Simulation summary

Within r2SCAN+SOC, a tin atom occupying a germanium lattice site in Hf3Ti2Ge3 (No. 193) (1 in 12) (remark: doubtful: it includes the strain energy of another functional's geometry) is found to have a substitution energy of 1.15 eV.

Within HSE06, an arsenic atom occupying a selenium lattice site in Ag2HgSiS2Se2 (No. 5) (1 in 8) (remark: doubtful: it includes the strain energy of another functional's geometry) is found to have a substitution energy of 1.57 eV.

Within r2SCAN, a lead atom occupying a silicon lattice site (site 3 of 3) in beta′-Mg9Si5 (1 in 10) is found to have a substitution energy of 0.20 eV.

Co substituting for Zn (site 2 of 3) in Zn2SiO4-V (Imma) (1 in 8) was studied in PBEsol, where its substitution energy equals 1.83 eV.

Within PBEsol, a boron atom occupying a zinc lattice site in Rb2ZnPo2 (No. 72) (1 in 6) is found to have a substitution energy of 3.42 eV.

Within PET-MAD-S 1.6 (machine-learned potential), a germanium atom occupying a boron lattice site in NaBC (No. 194) (1 in 18) is found to have a substitution energy of 2.67 eV.

A copper atom occupying a platinum lattice site (site 2 of 3) in platinum(II) sulfide (PtS) (No. 84) (1 in 16) was studied in optB88-vdW (remark: doubtful: it includes the strain energy of another functional's geometry), where its substitution energy equals 0.36 eV.

Ge substituting for Ga in KGaPo2 (I4/mcm) (1 in 8) was studied in PBEsol (remark: doubtful), where its substitution energy equals 0.63 eV.

Within r2SCAN, a bismuth atom occupying a titanium lattice site in NiAs-type titanium monoselenide (No. 194) (1 in 18) is found to have a substitution energy of 4.74 eV.

An antimony atom occupying a phosphorus lattice site (site 1 of 6) in In4Ga3P6As (No. 160) (1 in 18) was studied in MS1 (remark: doubtful: it includes the strain energy of another functional's geometry), where its substitution energy equals 0.31 eV.

Sb substituting for Sn in PdAuSn4 (P4/mmm) (1 in 16) was studied in HSE06 (remark: doubtful: it includes the strain energy of another functional's geometry), where its substitution energy equals 0.25 eV.

Within rSCAN, Pt substituting for Pd in Sr2PdSn3 (Fmmm) (1 in 4) (remark: doubtful: it includes the strain energy of another functional's geometry) is found to have a substitution energy of -0.26 eV.